Computed values

According to r²SCANh, Ta₂O₅ (C2) has a net magnetic moment of 0.00 μB per atom. At the r²SCANh level, Ti₃GeO₈ (P2/m) shows a net magnetic moment of 0.00 μB per atom. According to DFT-r2SCAN, LaCuAl₆ (P4/mmm) has a net magnetic moment of 0.00 μB per atom. At the DFT-r2SCAN level, Cd₂Sn₂AsP₃ (C2) shows a net magnetic moment of 0.00 μB per atom. According to DFT-r2SCAN, BaAgScTe₃ (Cmcm) has a net magnetic moment of 0.00 μB per atom. According to DFT-r2SCAN, NaCa₃MgFeSi₄O₁₄ (P1) (remark: the magnetic order is undecided) has a net magnetic moment of 0.21 μB per atom. At the r²SCANh level, monoclinic Ga₂O₃ shows a net magnetic moment of 0.00 μB per atom. According to DFT-r2SCAN, Ca3ZnO4 (P4/mmm) has a net magnetic moment of 0.00 μB per atom.